We ran v2-sregTM on the neutral $\mathrm{Mg_{Al}}$ defect (site 2 of 3) in Ca$_2$MgAu$_3$Al$_4$ (P$\bar{4}$m2, tetragonal) (30-site supercell) and found that its density of states within about 0.4 eV of the Fermi level is 0.492 states/eV per atom. When the $\mathrm{Br_{Te}}$ defect (site 2 of 6) in Be$_3$CdZn$_2$Te$_6$ (P3m1, trigonal) (substituted fraction x = 1/24) is calculated with HSEsol (remark: doubtful), the computed widest gap near the Fermi level is 1.082 eV, the net spin moment of the cell is 0.500 μB and the largest spin moment on one atom is 0.023 μB. When the neutral $\mathrm{H_{i}}$ defect in Ge$_2$OF$_4$ (Cc, monoclinic) (28-site supercell) is calculated with r2SCAN+rVV10, the net spin moment of the cell is 1 μB. We ran WC on a neutral Cu interstitial in CaMgF4 (C2/c) (24-atom cell, from the pure elements) (remark: doubtful: it includes the strain energy of another functional's geometry) and found that its formation energy is 5.19 eV. We ran DFT (PBEsol) on the CoPdNi$_3$(010) surface (Cm, monoclinic) (5.1 Å thick film) and found that its surface energy is 2.45 J/m². When Sr$_2$ScO$_3$F (P4/nmm, tetragonal) is calculated with SOGGA, the mean electronic relative permittivity is 3.649, the long-wavelength refractive index (mean over directions) is 1.910 and the birefringence (extraordinary less ordinary index) is -0.073. We ran r2SCAN+rVV10 on Y2Ga2ICl7 (P1) and found that its volume is 31.6 Å³ per atom. We ran HISS on the $\mathrm{Al_{Ga}}$ defect in Ga$_2$S$_2$Se (I4$_1$md, tetragonal) (substituted fraction x = 1/12) and found that its computed widest gap near the Fermi level is 4.002 eV and its computed gap between filled and empty levels is 4.002 eV.